CCSD(T) at the basis limit gives the insertion of AlI into the H3CH2Si–OH bond an insertion barrier ΔE‡ of 47.55 kJ/mol and a reaction energy ΔE of -110.87 kJ/mol.
CCSD(T) at the basis limit gives the insertion of AlCl into the H3Si–SiH2OH bond an insertion barrier ΔE‡ of 96.13 kJ/mol, a reaction energy ΔE of -61.36 kJ/mol and a singlet–triplet gap of the inserting species of 290.86 kJ/mol.
CCSD(T) at the basis limit predicts that the insertion of B(OCH3) into the H3C–SiH3 bond has an insertion barrier ΔE‡ of 107.48 kJ/mol, a reaction energy ΔE of -204.66 kJ/mol and a singlet–triplet gap of the inserting species of 293.07 kJ/mol.
CCSD(T) (PySCF, basis: cc-pV(T+d)Z) gives the insertion of AlCl into H3Si-NH2 an insertion barrier ΔE‡ of 63.40 kJ/mol.
CCSD(T) (Psi4, basis: cc-pV(T+d)Z) gives the insertion of SiH2 into the H3Si–OH bond an insertion barrier ΔE‡ of -21.73 kJ/mol.
CCSD(T) (Psi4, jul-cc-pV(D+d)Z) predicts that the insertion of AlH into the H3Si–OH bond has an insertion barrier ΔE‡ of 16.25 kJ/mol.
MP2 (Psi4) gives the insertion of P(NH2) into the H3Si–SiH3 bond an insertion barrier ΔE‡ of 8.47 kJ/mol, a reaction energy ΔE of -231.81 kJ/mol and a singlet–triplet gap of the inserting species of -13.29 kJ/mol.
CCSD(T) at the basis limit predicts that the insertion of CHF into the H3Si–SiH2CH3 bond has an insertion barrier ΔE‡ of 8.56 kJ/mol and a reaction energy ΔE of -347.88 kJ/mol.
CCSD(T) (Psi4, basis: cc-pV(T+d)Z) predicts that the insertion of C(OH)2 into the H3Si–SiH3 bond has an insertion barrier ΔE‡ of 70.90 kJ/mol.
r2SCAN (PySCF) gives the insertion of BF into H3Si-OH an insertion barrier ΔE‡ of 12.30 kJ/mol.
CCSD(T) at the basis limit predicts that the insertion of SiH2 into H3C-GeH3 has an insertion barrier ΔE‡ of 58.55 kJ/mol, a reaction energy ΔE of -250.65 kJ/mol and a singlet–triplet gap of the inserting species of 92.14 kJ/mol.
CCSD(T) (Psi4, basis: cc-pV(T+d)Z) gives the insertion of BF into H3Si-SiH3 an insertion barrier ΔE‡ of 123.41 kJ/mol.
CCSD(T) (PySCF, basis: cc-pV(T+d)Z) predicts that the insertion of Al(SiH3) into H3Si-SiH2CH3 has an insertion barrier ΔE‡ of 35.51 kJ/mol.
CCSD(T) at the basis limit gives the insertion of SnCl2 into H3Si-GeH3 an insertion barrier ΔE‡ of 140.77 kJ/mol and a reaction energy ΔE of -31.94 kJ/mol.
CCSD(T) at the basis limit predicts that the insertion of BF into the H3Si–SiH2Cl bond has an insertion barrier ΔE‡ of 87.46 kJ/mol, a reaction energy ΔE of -138.32 kJ/mol and a singlet–triplet gap of the inserting species of 352.78 kJ/mol.
CCSD(T) at the basis limit gives the insertion of GeCl2 into the H3C–SiH3 bond an insertion barrier ΔE‡ of 165.00 kJ/mol, a reaction energy ΔE of -56.16 kJ/mol and a singlet–triplet gap of the inserting species of 273.47 kJ/mol.